Calculated properties

formula & symmetry & method & volume [Å^3/atom] \\
\hline
La2Co3Si5 & Ibam & DFT (r2SCAN) & 16.1 \\